- hexagonal 4H-SiC grown at T = 1600 °C (anion share 1) and doped to 10^20.2 cm⁻³ with aluminum and to 10^19 cm⁻³ with nitrogen: HSE06 defect energies in mass action log10 of the hole concentration in cm⁻³ 19.14, log10 of the compensating charge concentration in cm⁻³ 18.32, supersaturation expressed as a chemical potential difference 0.474 eV
- Nb-doped WS2 (10^17.3 cm⁻³) grown at 900 °C with an anion share of 0: VASP (PBEsol with hybrid band edges) log10 of the hole concentration in cm⁻³ 16.51, supersaturation expressed as a chemical potential difference -0.997 eV
- Cu-doped ZnTe (10^16.9 cm⁻³) grown at 600 °C with an anion share of 0.93: VASP (PBEsol with hybrid band edges) log10 of the hole concentration in cm⁻³ 16.71, log10 of the compensating charge concentration in cm⁻³ 12.2, supersaturation expressed as a chemical potential difference -0.651 eV
- Ge:Ga ([Ga] = 10^20.05 cm⁻³) grown at 900 °C: our DFT code (r2SCAN) log10 of the hole concentration in cm⁻³ 20.05
- Be-doped GaAs (10^19.5 cm⁻³) grown at 480 °C with an anion share of 0.5: HSE (33% exact exchange) defect energies in mass action log10 of the hole concentration in cm⁻³ 19.49, log10 of the compensating charge concentration in cm⁻³ 17.39, common logarithm of the solubility per cubic centimeter 19.18, supersaturation expressed as a chemical potential difference 0.0992 eV
- Zn-doped GaAs (10^19.7 cm⁻³) grown at 550 °C with an anion share of 1: our DFT code (r2SCAN) log10 of the hole concentration in cm⁻³ 19.70, EA − EV 0.0222 eV, supersaturation expressed as a chemical potential difference -0.0268 eV